Fe2Mn6Nb3Zr [P3m1, trigonal] by r²SCAN -> computed energy band gap 0.00 eV